DFT results

1. wurtzite GaN, Co on the Ga site (Co_Ga), charge 0, spin 2, about Cs symmetry, nucleus: Ga with 4 N at 1.94 to 1.96 Å, 3.18 Å from the atom with the most spin: r2SCAN on HSE06 geometries (remark: the isotropic part lacks core polarization; in a test radical the isotropic part was over 25% off the all-electron value) isotropic hyperfine parameter a(⁶⁹Ga) 3.67 MHz, dipolar hyperfine coupling T(⁶⁹Ga) (A∥ = A_iso + 2T) 1.49 MHz